Calculated properties

r²SCAN+D3(BJ) run on tetragonal Al2VTi (space group P4/mmm, no. 123), neutral aluminum-site vacancy (v(Al)), 36-atom simulation cell, with respect to the elemental phases finished: formation enthalpy = 3.29 eV
DFT-PBEsol run on cubic AgS2 (space group Pa-3, no. 205), neutral antisite silver on the sulfur sublattice (Ag(S)), 24-site supercell, μ_S at the S-rich limit finished: formation enthalpy = 1.45 eV
hybrid DFT (HSE06) run on In4Al3P5Sb2 (space group Cm), neutral Al vacancy (site 3 of 3), 42-atom cell, from the pure elements (remark: doubtful: it includes the strain energy of another functional's geometry) finished: formation enthalpy = 3.70 eV
mBEEF run on GeC (space group P2/m), neutral Ge vacancy (site 1 of 2), 32-atom cell, Ge-rich (remark: doubtful: it includes the strain energy of another functional's geometry) finished: formation enthalpy = 2.87 eV
DFT-PBEsol run on cubic CuNi4Ta (space group F-43m, no. 216), neutral copper-site vacancy (V(Cu)), 24-atom simulation cell, with respect to the elemental phases finished: formation enthalpy = 1.99 eV
MACE-MPA-0 (machine-learned potential) run on orthorhombic ZnPd14As (space group Amm2, no. 38), neutral antisite zinc on the palladium sublattice (Zn(Pd)) (site 2 of 7), 32-atom simulation cell, with respect to the elemental phases finished: formation enthalpy = -1.30 eV
optB86b-vdW run on rhombohedral Bi2PbS4 (space group R-3m, no. 166), neutral antisite lead on the bismuth sublattice (Pb(Bi)), 28-atom simulation cell, with respect to the elemental phases (remark: doubtful: it includes the strain energy of another functional's geometry) finished: formation enthalpy = 0.44 eV
DFT (LDA) run on orthorhombic VW3S6Se2 (space group Imm2, no. 44), neutral antisite sulfur on the selenium sublattice (S(Se)), 24-atom simulation cell, with respect to the elemental phases (remark: doubtful: it includes the strain energy of another functional's geometry) finished: formation enthalpy = -0.81 eV